{"formula": "GaRu3NbTi", "sg": "Amm2", "case": "-1.5% uniaxial strain parallel to [001]", "xc": "r2SCAN meta-GGA", "electronic DOS in a window of about ±0.2 eV centered on the Fermi energy [states/eV per atom]": 0.171, "strain energy [meV/atom]": 2.936, "longitudinal stress in uniaxial tension (+) or compression (−) [GPa]": -4.297}
{"formula": "TiB3N4", "sg": "Pm", "xc": "HSE06 hybrid DFT", "electronic DOS in a window of about ±0.2 eV centered on the Fermi energy [states/eV per atom]": 0.134}